Computed values

AuLiH2(11-20) (space group R-3m), 11.0 Å thick film; mTASK; E_vac − E_VBM 4.78 eV
InAlO3 (space group Pnma), (100) surface, 10.5 Å film; PBEsol; E_vac − E_VBM 6.79 eV
Ag4CaP2(001) (space group P42/mnm), 4.1 Å thick film; PBEsol; E_vac − E_VBM 4.55 eV
LaTl5Te4 (space group C2/m), (100) surface, 9.9 Å film; HSE12; E_vac − E_VBM 4.39 eV
SrS2O6, sheet; HLE16; E_vac − E_VBM 10.03 eV
GaAuBrI3 (space group P1), 2D sheet, number of layers: 2; HSEsol (remark: doubtful); E_vac − E_VBM 7.05 eV
Ga2InBAs4(11-20) (space group R3m), 9.8 Å thick film; r2SCAN; E_vac − E_VBM 4.91 eV
Ge5Si(100) (space group P21/m), 13.8 Å layer with hydrogen surface passivation; PBEsol; E_vac − E_VBM 4.44 eV
Cd5MgTe6(010) (space group Cm), 20.6 Å thick film; PBEsol; E_vac − E_VBM 5.38 eV
AgYBaSe3(110) (space group Cmcm), 4.0 Å thick film; vdW-DF3-opt2; E_vac − E_VBM 4.82 eV
Sn2GeS2Se4 (space group C2/m), sheet, 2 layers; rVV10; E_vac − E_VBM 6.11 eV
ScOI, sulfur dopant on an oxygen site (site 2 of 2) in a sheet, 1 out of 8; rev-vdW-DF2 (remark: doubtful); E_vac − E_VBM 6.06 eV
AuCsF6(11-20) (space group R-3m), 8.1 Å thick film; HSE06; E_vac − E_VBM 10.46 eV
RbInPo (space group Cmcm), (110) surface, 8.9 Å film; MS0; E_vac − E_VBM 4.11 eV
MgH2OCl2 (space group Pnma), (100) surface, 13.2 Å film; TPSS; E_vac − E_VBM 7.33 eV
CrPS3Te (space group C2/m), 2D sheet, 1 ML; rVV10; E_vac − E_VBM 5.75 eV
Ge2SeTe (space group Cm), (010) surface, 8.1 Å film; r2SCAN; E_vac − E_VBM 5.08 eV
BiSbSe2Te (space group R3m), 2D sheet, number of layers: 2; r2SCAN+D3(BJ); E_vac − E_VBM 5.62 eV
Mg2Sn2GeO8 (space group C2/m), (100) surface, 15.0 Å film; vdW-DF3-opt1; E_vac − E_VBM 6.33 eV
Sn3S4Se2 (space group C2/m), 2D sheet, number of layers: 2; HSE06@PBE; E_vac − E_VBM 6.63 eV
Hg4PbSe5(100) (space group Imm2), 8.8 Å thick film; PBEsol; E_vac − E_VBM 5.20 eV
AlGa2InO6(11-20) (space group R-3), 10.3 Å thick film; TM; E_vac − E_VBM 7.32 eV
Sn2HfS3Se3, lead dopant on a tin site (next to 4 S and 2 Se) in a sheet, 10% Pb doping; PBEsol; E_vac − E_VBM 5.96 eV
Fe2PVO7, (010) film, about 8 Å thick ({11-20} on the underlying hexagonal axes); HSE06 (remark: doubtful: this k-mesh is coarse for a metal); E_vac − E_VBM 5.85 eV